DFT results

compound; space group; system; theory; remark; result; expt.
Al4ZnCdO8; F-43m, #216; -; DFT (PBEsol); -; average electron effective mass 0.32 m₀; -
Fe3La4O10; I4/mmm, #139; -; DFT (r2SCAN); -; magnetization M 0.26 μB per atom; -
CoPtSi; F-43m, #216; -; SevenNet-l3i5 (machine-learned potential); -; "isotropic aggregate V_P 4.640 km/s; transverse wave speed c_T in a polycrystalline solid 1.816 km/s; Debye temperature Θ_D from the average sound velocity 253.9 K"; -
MoTaSeTe3; -; 2D sheet; DFT (PBEsol); -; density of electronic states g(E) within roughly 0.2 eV on either side of the Fermi level 0.646 states/eV per atom; -
GaInBN3; P3m1; -; DFT-LDA; -; calculated smallest direct gap 0.918 eV; -
Ni2PtPdCo2; P3m1, #156; +1.6% uniaxial strain parallel to [0001]; PBE+rVV10L; -; magnetization M 0.91 μB per atom; -
PdPtGeSi; Pm, #6; ε_biax = +1% in the (010) plane; DFT (PBEsol); -; "density of electronic states g(E) within roughly 0.2 eV on either side of the Fermi level 0.257 states/eV per atom; strain energy 1.945 meV/atom; average in-plane normal stress (+ tensile, − compressive) 1.659 GPa"; -
ordered PdGe0.25Si0.75; Pm, #6; -; DFT (PBE); -; average volume per atom 15.5 Å³/atom; -
Al3GaIn2N6; Cm, #8; -; PET-MAD-S 1.6 (machine-learned potential); -; average volume per atom 12.1 Å³/atom; -
Co8NbTa2Ti; R3m, #160; -; MACE-MPA-0 (machine-learned potential); without LO-TO splitting; maximum zone-center phonon frequency (no LO-TO splitting) 344 cm^-1; -
InAlSb2; P3m1; +1% biaxial strain in the (0001) plane; DFT (r2SCAN); without LO-TO splitting; maximum zone-center phonon frequency (no LO-TO splitting) 306 cm^-1; -
tetragonal silver indium disulfide; -; -; HSE06@PBE; -; calculated electronic band gap 1.42 eV; band gap = 1.9 eV (chalcopyrite, direct, at unspecified low temperature, electroreflectance)
NiCoTiSi3; R3m, #160; ε_biax = -2% in the (0001) plane; revPBE; -; density of electronic states g(E) within roughly 0.2 eV on either side of the Fermi level 0.420 states/eV per atom; -
AlAg2Li; P4/mmm, #123; P4/mmm ordering, 67% unlike pairs; DFT (r2SCAN); -; "ρ 6.708 g/cm3; average nearest-neighbor distance 2.719 Å"; -
Si3H; -; 2D sheet, -2% in-plane biaxial strain; DFT-LDA; -; calculated smallest direct gap 1.693 eV; -
ordered GaP0.5As0.5; P3m1, #156; at the lattice parameters of In2PAs; DFT (PBEsol); doubtful; "isotropic shear modulus μ (Hill approximation) 31.54 GPa; isotropic Young's modulus in the Voigt–Reuss–Hill (VRH) scheme 62.82 GPa; single-crystal elastic constant C11 64.20 GPa; single-crystal elastic constant C12 2.03 GPa; single-crystal elastic constant C13 -4.60 GPa; single-crystal elastic constant C33 72.80 GPa"; -
ZnBeSeTe; P3m1, #156; -; optB88-vdW; -; "single-crystal elastic constant C13 28.73 GPa; single-crystal elastic constant C33 132.3 GPa; single-crystal elastic constant C44 25.59 GPa"; -
Al8NiCuTi2; P4/mmm, #123; -; DFT (PBE); -; magnetization M 0.07 μB per atom; -
Ba2ZrPbO6; I4/m; -; MS2; -; average electron effective mass 0.37 m₀; -
Sc3BSn; Pm-3m, #221; +1% uniaxial strain parallel to [111]; DFT-LDA; -; calculated electronic band gap 0.00 eV; -
GaNiBaF7; C2/c, #15; -; PBE+U; -; highest spin magnetic moment among all atomic sites 1.840 μ_B; -
Mo2CsSe6; Fd-3m, #227; -; SevenNet-0 (machine-learned potential); -; "isotropic shear modulus μ (Hill approximation) 10.03 GPa; isotropic Young's modulus in the Voigt–Reuss–Hill (VRH) scheme 27.47 GPa; single-crystal elastic constant C11 46.10 GPa; single-crystal elastic constant C12 29.75 GPa; single-crystal elastic constant C44 11.49 GPa"; -
CSi3; R3m; -1.2% biaxial strain in the (0001) plane; MEAM (force field); -; "strain energy 3.398 meV/atom; average in-plane normal stress (+ tensile, − compressive) -3.020 GPa"; -
Al3P2Sb; P3m1, #156; -; DFT (PBEsol); -; "isotropic shear modulus μ (Hill approximation) 36.08 GPa; isotropic Young's modulus in the Voigt–Reuss–Hill (VRH) scheme 92.49 GPa; single-crystal elastic constant C11 122.1 GPa; single-crystal elastic constant C12 45.62 GPa; single-crystal elastic constant C13 39.66 GPa"; -